{"formula": "Ni_3 on H-terminated Si(100)-(2×1), one H per dimer atom", "case": "energetically lowest form found, including reactive binding to the surface", "xc": "rev-vdW-DF2", "remark": "the same calculation in r2SCAN+rVV10 missed its lab check; an atom lies within the surface; it reacts with the surface, and a lower structure may well be missing; the program warned about an electronic state", "binding energy per atom against free atoms (positive if bound) [eV]": 4.13}
{"formula": "supported cluster of 4 nickel atoms on bare β-Si3N4(0001)", "case": "minimum-energy configuration found, non-reacted with the surface", "xc": "rev-vdW-DF2", "remark": "the same calculation in r2SCAN+rVV10 missed its lab check; the program warned about an electronic state; the surface is metastable, as it has a lower form", "binding energy per atom against free atoms (positive if bound) [eV]": 4.59}
{"formula": "Al_4/m-HfO2(-111) (clean surface)", "case": "minimum-energy configuration found, non-reacted with the surface", "xc": "HSE06+D3(BJ)//r2SCAN+rVV10", "remark": "the same calculation in r2SCAN+rVV10 missed its lab check", "binding energy per atom against free atoms (positive if bound) [eV]": 2.86, "energy to split into adsorbed clusters of 2 and 2 atoms [eV]": 1.35}
{"formula": "Ti cluster with 2 atoms on a free-standing MoS2 single layer containing V_S at one in 16 top S sites", "case": "minimum-energy configuration found, non-reacted with the surface", "xc": "HSE06+D3(BJ)//r2SCAN+rVV10", "remark": "the same calculation in r2SCAN+rVV10 missed its lab check; rests on an intact structure that is metastable against reacting with the surface; the flat form isn't level", "binding energy per atom against free atoms (positive if bound) [eV]": 4.27}